HSE gives interstitial Ni diffusion in gallium oxide (β-phase, doubly positive, unpaired electrons: 2) (remark: this method missed its lab check) a barrier height for migration in the [0 1 0] direction of 0.58 eV.